Calculated properties

Crystal	Space group	System	Functional	Result
Rb2VCl4Br2	I4/mmm	Sr substituting for Rb, 1 in 8	r2SCAN	lattice parameter a 7.053 angstrom; unit cell dimension c 10.52 angstrom
ordered CuIn0.75Al0.25Se2	P1	-	r2SCAN	lattice parameter a 5.748 angstrom; unit-cell parameter b 7.049 angstrom; unit cell dimension c 10.76 angstrom
TiMo2CrC4	Pmm2	-	PBEsol	lattice parameter a 2.876 angstrom; unit-cell parameter b 5.476 angstrom; unit cell dimension c 4.935 angstrom; ρ 7.260 g/cm³; mean NN distance 2.099 angstrom; average distance from Ti to its 6 nearest neighbors 2.216 angstrom
CrAlSe3	Cmc21	-	r2SCAN+rVV10	lattice parameter a 3.772 angstrom; unit-cell parameter b 19.37 angstrom; unit cell dimension c 6.139 angstrom